Compound  Space group  Method  Remark  net magnetization [μB per atom]
cubic PtSnS  P2$_{1}$3, cubic  DFT-r2SCAN  -  0.00
KV(HPO4)(PO4)  Pc  r²SCAN+U  the magnetic order is undecided  0.08
tetragonal Zr$_{2}$TiO$_{6}$  P4$_{2}$/mnm, tetragonal  DFT-r2SCAN  -  0.00
tetragonal YSb(PO$_{4}$)$_{2}$  I$\bar{4}$m2, tetragonal  DFT-HSE06  -  0.00